Compound; Space group; Theory; m_e* [m_0]
CuNaTe; P4/nmm, tetragonal; r2SCAN; 0.15
Ca3Sb4Sr2; P2_1/c, monoclinic; r2SCAN+rVV10; 0.75
AsGe2Hg2P3; C2, monoclinic; HSE06+SOC; 0.05
H2O5Si2; C2, monoclinic; r2SCAN+rVV10; 0.54